1. RhPd₂, film with its surfaces parallel to the (0001) planes, about 14 Å thick ({111} on the underlying cubic axes), with Cu for the outermost Pd: DFT (PBE) mean nearest-neighbour distance 2.649 angstrom, out-of-plane distance between the outermost atoms 10.89 angstrom, nearest-neighbour distance from a substitution site to the rest of the slab 2.601 angstrom
2. SnSi3H, sheet, with F for the outermost H: DFT (PBEsol) mean nearest-neighbour distance 2.122 angstrom, out-of-plane distance between the outermost atoms 14.59 angstrom, nearest-neighbour distance from a substitution site to the rest of the slab 1.609 angstrom
3. ordered BaGe₀.₅Si₀.₅(010) surface in Amm2, 5.0 Å film: DFT (PBEsol) mean nearest-neighbour distance 2.827 angstrom, film thickness (nucleus to nucleus) 3.412 angstrom, minimum nearest-neighbour distance 2.483 angstrom
4. Al₂GaAs₃(100) surface in I4̄m2, 10.0 Å film: DFT (PBEsol) mean nearest-neighbour distance 2.447 angstrom, film thickness (nucleus to nucleus) 8.527 angstrom, minimum nearest-neighbour distance 2.424 angstrom
5. YNaOS(112̄0) surface in P3m1, 8.5 Å film: DFT (PBEsol) mean nearest-neighbour distance 2.184 angstrom, film thickness (nucleus to nucleus) 6.599 angstrom, minimum nearest-neighbour distance 1.891 angstrom
6. Be2Cd3S4Te in I-4m2, (100) surface, 5.8 Å film: DFT (PBEsol) mean nearest-neighbour distance 2.283 angstrom, film thickness (nucleus to nucleus) 4.992 angstrom, minimum nearest-neighbour distance 2.044 angstrom
7. wurtzite CdO(101̄0) surface, 15.7 Å film: DFT (PBEsol) mean nearest-neighbour distance 2.146 angstrom, film thickness (nucleus to nucleus) 13.64 angstrom, minimum nearest-neighbour distance 2.077 angstrom
8. Heusler FeCo₂Ge(110) surface in Fm3̄m, 4.1 Å film: DFT (PBE) mean nearest-neighbour distance 2.388 angstrom, film thickness (nucleus to nucleus) 2.298 angstrom, minimum nearest-neighbour distance 2.361 angstrom
9. ZrFePdSi₂(100) surface in I4̄m2, 7.7 Å film: DFT (PBE) (remark: doubtful) mean nearest-neighbour distance 2.403 angstrom, film thickness (nucleus to nucleus) 6.301 angstrom, minimum nearest-neighbour distance 2.247 angstrom
10. NbP in P-6m2, (11-20) surface, 8.2 Å film: DFT (r2SCAN) mean nearest-neighbour distance 2.487 angstrom, film thickness (nucleus to nucleus) 6.648 angstrom, minimum nearest-neighbour distance 2.443 angstrom
11. O3-NaCoO2 in R-3m, (11-20) surface, 7.3 Å film: DFT (PBE) mean nearest-neighbour distance 2.000 angstrom, film thickness (nucleus to nucleus) 6.521 angstrom, minimum nearest-neighbour distance 1.849 angstrom
12. Ruddlesden-Popper Ba2ZrO4 in I4/mmm, (001) surface, 13.4 Å film: DFT (PBEsol) mean nearest-neighbour distance 2.268 angstrom, film thickness (nucleus to nucleus) 10.86 angstrom, minimum nearest-neighbour distance 2.058 angstrom
13. Si₅GeP₆, ultrathin sheet: DFT (PBE) mean nearest-neighbour distance 2.286 angstrom, out-of-plane distance between the outermost atoms 4.812 angstrom, a-axis length 3.550 angstrom, lattice parameter b 20.66 angstrom, mean interatomic distance between germanium and its 4 nearest neighbouring atoms 2.364 angstrom, mean interatomic distance between silicon and its 4 nearest neighbouring atoms 2.308 angstrom
14. ordered Ta₀.₅Nb₀.₅C(010) surface in R3̄m, 4.7 Å film: DFT (PBEsol) mean nearest-neighbour distance 2.161 angstrom, film thickness (nucleus to nucleus) 3.156 angstrom, minimum nearest-neighbour distance 2.108 angstrom
15. WP, film with its surfaces parallel to the (100) planes, about 9 Å thick, with C for the outermost P: DFT (PBE) mean nearest-neighbour distance 2.310 angstrom, out-of-plane distance between the outermost atoms 6.455 angstrom, nearest-neighbour distance from a substitution site to the rest of the slab 2.206 angstrom
16. RhAuPb₄(100) surface in I422, 14.2 Å film: DFT (PBE) mean nearest-neighbour distance 2.889 angstrom, film thickness (nucleus to nucleus) 12.92 angstrom, minimum nearest-neighbour distance 2.735 angstrom
17. FeTaSe₄ in Cm, ultrathin sheet, 4 layers: PBE+D3(BJ) (remark: doubtful) mean nearest-neighbour distance 2.442 angstrom, out-of-plane distance between the outermost atoms 22.13 angstrom, avg. interlayer spacing 6.251 angstrom
18. NiCuZn₂(110) surface in P4/mmm, 3.8 Å film: DFT (PBE) mean nearest-neighbour distance 2.471 angstrom, film thickness (nucleus to nucleus) 2.215 angstrom, minimum nearest-neighbour distance 2.416 angstrom
19. BiCl₃, ultrathin sheet: DFT (r2SCAN) mean nearest-neighbour distance 2.734 angstrom, out-of-plane distance between the outermost atoms 3.100 angstrom, a-axis length 7.025 angstrom, mean interatomic distance between chlorine and its 2 nearest neighbouring atoms 2.734 angstrom
20. Ni₂B(101) surface in I4/mcm, 8.1 Å film: DFT (PBE) mean nearest-neighbour distance 2.045 angstrom, film thickness (nucleus to nucleus) 6.833 angstrom, minimum nearest-neighbour distance 1.986 angstrom
21. PtCuSn₂(101̄0) surface in P3̄m1, 3.5 Å film: DFT-LDA mean nearest-neighbour distance 2.579 angstrom, film thickness (nucleus to nucleus) 1.851 angstrom, minimum nearest-neighbour distance 2.572 angstrom
22. rock salt ScS(110) surface, 9.1 Å film: DFT (r2SCAN) mean nearest-neighbour distance 2.532 angstrom, film thickness (nucleus to nucleus) 7.545 angstrom, minimum nearest-neighbour distance 2.451 angstrom
23. ScHfRu₂(110) surface in P4/mmm, 9.1 Å film: DFT (PBE) mean nearest-neighbour distance 2.718 angstrom, film thickness (nucleus to nucleus) 6.859 angstrom, minimum nearest-neighbour distance 2.685 angstrom
24. CoAg(112̄0) surface in P6̄m2, 6.6 Å film: DFT-LDA mean nearest-neighbour distance 2.401 angstrom, film thickness (nucleus to nucleus) 5.613 angstrom, minimum nearest-neighbour distance 2.172 angstrom
25. ordered Zr₀.₅Ti₀.₅Cu(110) surface in P4/mmm, 8.9 Å film: DFT (PBE) mean nearest-neighbour distance 2.579 angstrom, film thickness (nucleus to nucleus) 6.951 angstrom, minimum nearest-neighbour distance 2.503 angstrom
26. ZrO2 in P42/nmc, (100) surface, 5.4 Å film: DFT (PBE) mean nearest-neighbour distance 2.066 angstrom, film thickness (nucleus to nucleus) 3.999 angstrom, minimum nearest-neighbour distance 2.027 angstrom
27. K₂Pb₃C₃O₉F₂ in P6₃/mmc, ultrathin sheet, 1 layer: PBE+D3(BJ) mean nearest-neighbour distance 1.708 angstrom, out-of-plane distance between the outermost atoms 9.429 angstrom, a-axis length 5.289 angstrom
28. TiO₂-B(100) surface, 11.8 Å film: DFT (PBE) mean nearest-neighbour distance 1.848 angstrom, film thickness (nucleus to nucleus) 10.15 angstrom, minimum nearest-neighbour distance 1.729 angstrom
29. FeNiB₂(010) surface in P2₁/m, 7.5 Å film: DFT (PBEsol) (remark: doubtful) mean nearest-neighbour distance 1.918 angstrom, film thickness (nucleus to nucleus) 5.936 angstrom, minimum nearest-neighbour distance 1.759 angstrom
30. Li₂AuSn(110) surface in F4̄3m, 6.8 Å film: DFT (PBEsol) mean nearest-neighbour distance 2.672 angstrom, film thickness (nucleus to nucleus) 5.088 angstrom, minimum nearest-neighbour distance 2.575 angstrom
31. PbBrI in R3m, sheet, 2 layers: rev-vdW-DF2 mean nearest-neighbour distance 3.127 angstrom, out-of-plane distance between the outermost atoms 10.34 angstrom, avg. interlayer spacing 6.739 angstrom
32. Y₂ScNbO₇(010) surface in Cm, 4.8 Å film: DFT (PBE) mean nearest-neighbour distance 1.949 angstrom, film thickness (nucleus to nucleus) 3.380 angstrom, minimum nearest-neighbour distance 1.814 angstrom